Computed values

rVV10 run on SbI3 (space group P-31m, no. 162), constrained to the RuI3 lattice finished: elastic tensor component C33 = 87.61 GPa, elastic tensor component C44 = 28.02 GPa, isotropic Poisson ratio (VRH) = 0.348
PBEsol run on MgSn2Sb2 (space group R-3m) finished: elastic tensor component C33 = 59.44 GPa, elastic tensor component C44 = 29.30 GPa, isotropic Poisson ratio (VRH) = 0.279, vL (polycrystal) = 3.614 km/s, transverse sound velocity vt of the polycrystalline aggregate = 2.001 km/s, Debye temperature from elastic wave velocities = 219.4 K
SG4 run on MgHfBi (space group P4/nmm, no. 129) finished: elastic tensor component C33 = 140.2 GPa, elastic tensor component C44 = 21.67 GPa, isotropic Poisson ratio (VRH) = 0.292, vL (polycrystal) = 3.451 km/s, transverse sound velocity vt of the polycrystalline aggregate = 1.871 km/s, Debye temperature from elastic wave velocities = 217.4 K
r2SCAN run on NiWSb2 (space group P63/mmc) finished: elastic tensor component C33 = 226.8 GPa, elastic tensor component C44 = 112.2 GPa, isotropic Poisson ratio (VRH) = 0.290, vL (polycrystal) = 4.597 km/s, transverse sound velocity vt of the polycrystalline aggregate = 2.499 km/s, Debye temperature from elastic wave velocities = 312.5 K
HISS run on Ca2PtNi3 (space group R-3m, no. 166) finished: elastic tensor component C33 = 187.4 GPa, elastic tensor component C44 = 47.46 GPa, isotropic Poisson ratio (VRH) = 0.305, vL (polycrystal) = 4.691 km/s, transverse sound velocity vt of the polycrystalline aggregate = 2.486 km/s, Debye temperature from elastic wave velocities = 328.2 K
BEEF-vdW run on BeHgZn2S4 (space group R3m, no. 160) finished: elastic tensor component C33 = 141.2 GPa, elastic tensor component C44 = 25.11 GPa, isotropic Poisson ratio (VRH) = 0.312, vL (polycrystal) = 4.613 km/s, transverse sound velocity vt of the polycrystalline aggregate = 2.410 km/s, Debye temperature from elastic wave velocities = 293.3 K
r2SCAN run on Nb2WGe2 (space group P4/mbm) finished: elastic tensor component C33 = 275.0 GPa, elastic tensor component C44 = 133.2 GPa, isotropic Poisson ratio (VRH) = 0.282, vL (polycrystal) = 5.720 km/s, transverse sound velocity vt of the polycrystalline aggregate = 3.152 km/s, Debye temperature from elastic wave velocities = 413.6 K
PBEsol run on Sc4CoAu2Ga (space group R-3m) finished: elastic tensor component C33 = 193.3 GPa, elastic tensor component C44 = 34.09 GPa, isotropic Poisson ratio (VRH) = 0.349, vL (polycrystal) = 4.439 km/s, transverse sound velocity vt of the polycrystalline aggregate = 2.137 km/s, Debye temperature from elastic wave velocities = 274.2 K
PBEsol run on Nb6FeSb2 (space group P-62m, no. 189) finished: elastic tensor component C33 = 252.5 GPa, elastic tensor component C44 = 69.37 GPa, isotropic Poisson ratio (VRH) = 0.331, vL (polycrystal) = 5.547 km/s, transverse sound velocity vt of the polycrystalline aggregate = 2.789 km/s, Debye temperature from elastic wave velocities = 357.1 K
SCAN run on RaMnTeO6 (space group P312, no. 149) finished: elastic tensor component C33 = 112.6 GPa, elastic tensor component C44 = 32.36 GPa, largest local magnetic moment (spin contribution) = 2.718 μB, isotropic Poisson ratio (VRH) = 0.320, vL (polycrystal) = 4.949 km/s, transverse sound velocity vt of the polycrystalline aggregate = 2.545 km/s
rVV10 run on Ga7AlS8 (space group P3m1, no. 156) finished: elastic tensor component C33 = 41.18 GPa, elastic tensor component C44 = 9.27 GPa, isotropic Poisson ratio (VRH) = 0.259, hole eff. mass (directional harmonic avg.) = 0.399 m0
PBEsol run on CsZnIrCl6 (space group P312, no. 149) finished: elastic tensor component C33 = 27.24 GPa, elastic tensor component C44 = 6.77 GPa, isotropic Poisson ratio (VRH) = 0.315, vL (polycrystal) = 2.954 km/s, transverse sound velocity vt of the polycrystalline aggregate = 1.537 km/s, Debye temperature from elastic wave velocities = 166.7 K
HSE06 run on MoPt7 (space group P-6m2, no. 187) finished: elastic tensor component C33 = 384.3 GPa, elastic tensor component C44 = 44.04 GPa, isotropic Poisson ratio (VRH) = 0.389, vL (polycrystal) = 4.325 km/s, transverse sound velocity vt of the polycrystalline aggregate = 1.846 km/s, Debye temperature from elastic wave velocities = 251.1 K
LDA run on Cu2TiN2 (space group P-3m1, no. 164) finished: elastic tensor component C33 = 252.5 GPa, elastic tensor component C44 = 98.50 GPa, isotropic Poisson ratio (VRH) = 0.294, vL (polycrystal) = 7.131 km/s, transverse sound velocity vt of the polycrystalline aggregate = 3.852 km/s, Debye temperature from elastic wave velocities = 600.4 K
rev-vdW-DF2 run on 1T-PtS2 finished: elastic tensor component C33 = 27.76 GPa, elastic tensor component C44 = 36.40 GPa, isotropic Poisson ratio (VRH) = 0.197
r2SCAN run on MoW6Al (space group R-3m, no. 166) finished: elastic tensor component C33 = 482.7 GPa, elastic tensor component C44 = 113.8 GPa, isotropic Poisson ratio (VRH) = 0.311, vL (polycrystal) = 5.250 km/s, transverse sound velocity vt of the polycrystalline aggregate = 2.752 km/s, Debye temperature from elastic wave velocities = 366.0 K
r2SCAN run on Ca6SnSiO2 (space group P4/mmm, no. 123) finished: elastic tensor component C33 = 130.9 GPa, elastic tensor component C44 = 54.22 GPa, isotropic Poisson ratio (VRH) = 0.173, vL (polycrystal) = 6.440 km/s, transverse sound velocity vt of the polycrystalline aggregate = 4.050 km/s, Debye temperature from elastic wave velocities = 476.1 K
r2SCAN run on LaSc2ZnN (space group P4/mmm) finished: elastic tensor component C33 = 186.0 GPa, elastic tensor component C44 = 46.32 GPa, isotropic Poisson ratio (VRH) = 0.254, vL (polycrystal) = 5.541 km/s, transverse sound velocity vt of the polycrystalline aggregate = 3.180 km/s, Debye temperature from elastic wave velocities = 386.6 K
r²SCAN+D3(BJ) run on CS2 (space group P4_2/mnm, no. 136) finished: elastic tensor component C33 = 8.52 GPa, elastic tensor component C44 = 3.48 GPa, isotropic Poisson ratio (VRH) = 0.330
r2SCAN run on ZrSi2 (space group P6_422, no. 181) finished: elastic tensor component C33 = 365.2 GPa, elastic tensor component C44 = 87.43 GPa, isotropic Poisson ratio (VRH) = 0.193, vL (polycrystal) = 7.494 km/s, transverse sound velocity vt of the polycrystalline aggregate = 4.623 km/s, Debye temperature from elastic wave velocities = 594.9 K [lab value: ZrSi2 (Cmcm): Poisson's ratio = 0.22, Debye temperature = 678 K]
optPBE-vdW run on Ir5Ag (space group P4/mmm, no. 123), constrained to the Ir5Cu lattice finished: elastic tensor component C33 = 499.8 GPa, elastic tensor component C44 = 202.6 GPa, isotropic Poisson ratio (VRH) = 0.289, vL (polycrystal) = 5.326 km/s, transverse sound velocity vt of the polycrystalline aggregate = 2.900 km/s, Debye temperature from elastic wave velocities = 396.1 K
r²SCAN+rVV10 run on RhSBr (space group P3m1, no. 156) finished: elastic tensor component C33 = 33.23 GPa, elastic tensor component C44 = 8.28 GPa, isotropic Poisson ratio (VRH) = 0.281
PBEsol run on MgIn2S3 (space group P-3m1, no. 164) finished: elastic tensor component C33 = 106.6 GPa, elastic tensor component C44 = 30.76 GPa, isotropic Poisson ratio (VRH) = 0.319, vL (polycrystal) = 4.732 km/s, transverse sound velocity vt of the polycrystalline aggregate = 2.438 km/s, Debye temperature from elastic wave velocities = 297.1 K
PBEsol run on CrW3C2N2 (space group P3m1, no. 156) finished: elastic tensor component C33 = 861.4 GPa, elastic tensor component C44 = 272.1 GPa, isotropic Poisson ratio (VRH) = 0.222, vL (polycrystal) = 7.265 km/s, transverse sound velocity vt of the polycrystalline aggregate = 4.343 km/s, Debye temperature from elastic wave velocities = 672.5 K